Computed values

| crystal | space group | system | method | remark | result | experiment |
|---|---|---|---|---|---|---|
| MoS2Te2W | - | ultrathin sheet | r2SCAN | - | lattice constant a 3.366 Å; lattice constant b 5.833 Å; mean distance to the nearest neighbour 2.518 Å; height between the outermost atoms 3.361 Å; mean distance from S to its 3 nearest neighbours 2.435 Å | - |
| GeO8SiZr2 | #82 | - | PBE | - | lattice constant a 4.843 Å; lattice constant c 10.67 Å | - |
| Al3CoNi2 | #164 | cobalt-site gallium (Ga_Co), sublattice concentration 1/6 | PBEsol | - | lattice constant a 4.056 Å; lattice constant c 4.971 Å; mean distance from the doped site to its 8 nearest neighbours 2.598 Å; change in volume per atom 1.813 % | - |
| NbS2Se2W | #6 | selenium-site arsenic (As_Se) (site 4 of 4), x_As = 12.5% | PBE+D3(BJ) | - | lattice constant a 5.688 Å; lattice constant b 3.286 Å; lattice constant c 12.26 Å; mean distance from the doped site to its 3 nearest neighbours 2.560 Å; change in volume per atom -0.976 % | - |
| Sc4Y3N7 | C2/m | Zr substituting for Sc (site 1 of 2), 1 in 12 | PBEsol | - | lattice constant a 10.88 Å; lattice constant b 3.290 Å; lattice constant c 9.850 Å; mean distance from the doped site to its 6 nearest neighbours 2.260 Å; change in volume per atom -0.054 % | - |
| antiperovskite CTlY3 | - | thallium-site germanium (Ge_Tl), sublattice concentration 1/8 | PBEsol | - | lattice constant a 4.849 Å; mean distance from the doped site to its 12 nearest neighbours 3.413 Å; change in volume per atom -0.783 % | - |
| FeNi | #12 | - | PBEsol | - | lattice constant a 8.198 Å; lattice constant b 2.477 Å; lattice constant c 4.322 Å; density 8.803 g/cm³; mean distance to the nearest neighbour 2.425 Å; β of the conventional cell 100.1 ° | FeNi (tetrataenite, P4/mmm): density 8.275 g/cm³ (calculated from cell) |
| GdS (gadolinium monosulfide) | #225 | - | PBEsol | not the ground state | lattice constant a 5.524 Å; density 7.462 g/cm³; mean distance to the nearest neighbour 2.762 Å; shortest distance between two atoms 2.762 Å | a = 5.566 Å (cubic), density 7.26 g/cm³ (cubic) |
| Zr2AlAsTe2 | P-4m2 | - | PBE | - | lattice constant a 3.791 Å | - |
| cubic strontium dichloride | - | - | r2SCAN | - | lattice constant a 6.994 Å | a = 6.99 Å (CaF2 type) |
| Se4TiZr | - | selenium-site antimony (Sb_Se) (next to 2 Ti and 1 Zr) in a sheet, sublattice concentration 1/24 | PBEsol | - | lattice constant a 3.604 Å; lattice constant b 6.230 Å; height between the outermost atoms 3.485 Å; mean distance from the doped site to its 3 nearest neighbours 2.902 Å; change in area per atom -0.444 % | - |
| Ge3Si2Sn | #156 | germanium-site bismuth (Bi_Ge) (next to 4 Si), sublattice concentration 1/12 | PBE | - | lattice constant a 4.155 Å; lattice constant c 10.15 Å; mean distance from the doped site to its 4 nearest neighbours 2.733 Å; change in volume per atom 3.395 % | - |